GaNiV (11-20) in P-6m2, 6.1-Å-thick slab by HSE03 → N(E) within ~0.2 eV of EF 0.867 states/eV per atom
johachidolite AlB3CaO7, neutral V_B (site 1 of 2), simulation box of 48 atoms by GGA-PBEsol → total magnetization of the cell 3 μ_B, largest local magnetic moment (spin contribution) 0.430 μ_B